compound & symmetry & case & method & energy relative to the unstrained cell [meV/atom] & mean in-plane stress, positive in tension [GPa] \\
\hline
Ti2SiGe & C2/m & +0.5% biaxial strain in the (100) plane & PET-OMat-S (machine-learned potential) & 0.347 & 0.649 \\
anti-Ruddlesden–Popper Ca$_4$As$_2$O & I4/mmm & -0.75% (100) biaxial strain & PET-MAD-S 1.6 (machine-learned potential) & 1.174 & -1.136 \\